DFT results

## Sr3Cr2O8 [R-3m]
DFT-r2SCAN results
ρ_calc: 4.57 g/cc
E_compound − E_competing phases: -16 meV atom⁻¹
density of states at the Fermi energy: 0.20 per eV per atom

## Ag2ZnMnO4 [P2/c]
r2SCAN+U results
ρ_calc: 6.91 g/cc
E_compound − E_competing phases: -36 meV atom⁻¹

## Ti2CN [R-3m]
optB86b-vdW results
ρ_calc: 5.19 g/cc
E_compound − E_competing phases: 7 meV atom⁻¹
density of states at the Fermi energy: 0.34 per eV per atom

## Sn3Te4 [R-3m]
DFT-PBEsol results
ρ_calc: 6.69 g/cc
E_compound − E_competing phases: 16 meV atom⁻¹
density of states at the Fermi energy: 0.57 per eV per atom

## Sc4SbTe3 [P6_3/mmc]
DFT-r2SCAN results
ρ_calc: 5.53 g/cc
E_compound − E_competing phases: -3 meV atom⁻¹
E_coh per atom: 4.49 eV atom⁻¹
density of states at the Fermi energy: 0.49 per eV per atom

## Zn3BeTe4 [P-43m]
r2SCAN+rVV10 results
ρ_calc: 5.58 g/cc
E_compound − E_competing phases: 12 meV atom⁻¹
E_coh per atom: 2.87 eV atom⁻¹

## Nb3Zn3N [Fd-3m]
DFT-r2SCAN results
ρ_calc: 8.28 g/cc
E_compound − E_competing phases: -34 meV atom⁻¹
E_coh per atom: 4.68 eV atom⁻¹
density of states at the Fermi energy: 0.58 per eV per atom

## Fe(SCN)2 [C2/m]
DFT-r2SCAN results
ρ_calc: 2.35 g/cc
E_compound − E_competing phases: 337 meV atom⁻¹
E_coh per atom: 4.94 eV atom⁻¹